DFT results

RhNi2Sc8 (C2/m, No. 12) was studied in r²SCAN, where its magnetic moment per atom equals 0.00 Bohr magnetons per atom.
NiCoY (Imma, No. 74) was studied in r²SCAN, where its absolute ratio of negative- to positive-Grüneisen mode contributions to thermal expansion at room temperature, calculated with r²SCAN equals 0.00 %, its mean linear thermal expansion coefficient at room temperature within the full quasi-harmonic approximation (r2SCAN) equals 13.7 ×10⁻⁶ K⁻¹ and its per-kelvin thermal expansion mismatch stress on a silicon wafer (using the r2SCAN expansivity) equals 1.52 MPa/K.